crystal; symmetry; functional; incompressibility [GPa]
BiCuPdS3; P212121; DFT-r2SCAN; 60
antimony(V) fluoride (SbF5); C2/c, No. 15; r2SCAN+rVV10; 22